Simulation summary

XeF2 (I4/mmm) (at 4 GPa) was studied in TM, where its computed band gap equals 2.66 eV.
Within HSE12s, Pb2SrTe3 (P-3m1, no. 164) (lattice parameters set to SrCa2Te3 values) is found to have a computed band gap of 1.60 eV.
ZrK2Br5Cl (I4mm, no. 107) (lattice parameters set to Rb2ZrBr5Cl values) was studied in hybrid DFT (HSE06), where its computed band gap equals 3.94 eV.
Within MS-PBEl, WPd3Rh5 (Imm2) is found to have a computed band gap of 0.00 eV.
CdMg2CaTe3Se (Fmm2, no. 42) was studied in sX-LDA, where its computed band gap equals 0.69 eV.
C2H12Ga2N2 (P2_1/c, no. 14) (+1.5% [001]/[010] shear strain) was studied in DD-r2SCANH, where its computed band gap equals 7.83 eV.
Within rev-vdW-DF2, Sb3AsS6 (P2_1/m, no. 11) is found to have a computed band gap of 0.28 eV.
AgPtCu2 (P2/c) (+2% biaxial strain in the (001) plane, other dimensions held) was studied in DFT-PBEsol, where its computed band gap equals 0.00 eV.
SnCdTlKSe4 (I222, no. 23) was studied in sX-LDA, where its computed band gap equals 2.39 eV.
Experiment gives Te2As2Se (amorphous) an optical gap of 1.2 eV (absorption gap extrapolated to 0 K). Te2As2Se (R-3m, no. 166) was studied in HSE06+D3(BJ), where its computed band gap equals 0.78 eV.
Within DD-PBE0, C6H11NO5 (P1, no. 1) is found to have a computed band gap of 8.98 eV.
Mo5TiGe2 (P-4m2, no. 115) (at p = 12 GPa) was studied in r2SCAN-L, where its computed band gap equals 0.00 eV.